{"formula": "P42/nmc tetragonal HfO2, Sm on 12.5% of cation sites, compensating O vacancies on 3.12% of O sites", "case": "stress-free, one quasi-random Hf28Sm4O62 cell", "xc": "r2SCAN+rVV10", "remark": "the tetragonal cell is distorted, and is tetragonal only on average; nearer to cubic than to tetragonal", "effective coordination number around Sm": 7.5, "d_mean(Sm), bond length [Å]": 2.368, "effective coordination number around Hf": 6.7, "d_mean(Hf), bond length [Å]": 2.139, "effective coordination number around O": 3.4, "d_mean(O), bond length [Å]": 2.158}